ScAs in P63/mmc, (10-10) surface by DFT-r2SCAN => WF 4.94 eV
ZnMoN2 in P63mc, No. 186 by DFT-r2SCAN => density 7.51 g/cm3, cohesive energy per atom 4.58 eV per atom
zinc indium telluride in I-4, No. 82 by r2SCAN+rVV10 => elastic shear modulus 18 GPa, Young's modulus of elasticity 45 GPa
MgSbF5 in Cmcm, No. 63 by r2SCAN+rVV10 => density 4.41 g/cm3, cohesive energy per atom 4.27 eV per atom
Nb3Tc2 in P4/mmm, No. 123 by DFT-r2SCAN => bulk modulus B 233 GPa
Pd4Cu3 in C2/m, No. 12, (101) face by DFT-r2SCAN => WF 4.86 eV
BaYMg17 in R3m, No. 160, element: Mg, temperature: 600, vacancies: 2 by PET-MAD, by classical dynamics => log₁₀ D*(Mg) (value or upper bound, 600 K, 2% Mg vacancies, uMLIP MD) -6.92 cm²/s, Mg diffusion activation energy Ea (2% of Mg sites vacant, MD with a universal MLIP) 0.38 eV
ZnAl2GeN4 in Pmn21, No. 31 by an optimally tuned hybrid (PBE-based) => tuned SR EXX fraction 25.1 %, quadratic spread of the Wannier function used to tune the functional 1.59 Å²
margarosanite (Ca2PbSi3O9), (001) face by r2SCAN+rVV10 => semi-local DFT electron affinity (EA) 1.79 eV, semi-local DFT ionization potential (IP) 6.67 eV
wurtzite-stannite Cu2MgSiSe4 by r2SCAN+rVV10 => density 4.74 g/cm3, energy relative to competing phases 22 meV per atom, cohesive energy per atom 3.84 eV per atom; vs measured: density 4.676 g/cm³ (orthorhombic, single crystal, calculated from X-ray cell)
K2ZnGeTe4 in I-42m, No. 121 by r2SCAN+rVV10 => ΔHf -0.72 eV per atom
Ba2TiO4 in P21/c, (001) surface by r2SCAN+rVV10 => E_surf 0.81 J/m²
Zn2InGaO5 in P63/mmc, No. 194, neutral O-site vacancy (V_O) by DFT-r2SCAN => change in total cell magnetization due to one vacancy 0.00 Bohr magnetons
Th2OsGe in P21/m by r2SCAN+rVV10 => ΔHf -0.59 eV per atom
Sr2Bi2S5 in Pnma, No. 62 by DFT-r2SCAN => ΔHf -1.30 eV per atom
Ag3Sb4Te8 in P2/m by DFT-HSE06 => theoretical band-gap energy 0.00 eV